Simulation summary

DFT-HSE06 run on blossite (Cu2V2O7) finished: calculated E_g^dir = 3.51 eV
HSE06+D3 run on NbVS4 (Pmma, no. 51) finished: calculated E_g^dir = 0.68 eV, mass per unit volume = 4.31 g cm⁻³, decomposition energy ΔE_d (compound minus competing phases) = 111 meV atom⁻¹
DFT-HSE06 run on Cu2OF2 (C2/c, no. 15) finished: calculated E_g^dir = 3.98 eV
r2SCAN+rVV10 run on CuZnCoFeS4 (P2, no. 3) finished: calculated E_g^dir = 0.59 eV